Computed values

crystal; space group; method; elastic shear modulus [GPa]; modulus of elasticity [GPa]; observed
ordered Mg0.75Zn0.25O; P-6m2, no. 187; r2SCAN; 61; 160; -
NbW3O8; Imm2, no. 44; r2SCAN+U; 75; 205; -
ZnWO3; C2/m, no. 12; r2SCAN+U; 46; 127; -
ScTiN2; P4/mmm, no. 123; r2SCAN; 193; 461; -
Ba2Ti5O9; P4/mmm, no. 123; PBEsol; 86; 224; -
nickel ferrite; Pmma, no. 51; r2SCAN+U; 74; 197; "NiFe2O4 (Fd-3m): Young's modulus = 180 GPa; NiFe2O4 (trevorite, Fd-3m): shear modulus = 71.3 GPa (ultrasonic)"
V2HF3; Amm2, no. 38; r2SCAN; 34; 91; -
Fe2Co4AlSi; P4/mmm, no. 123; r2SCAN; 124; 314; -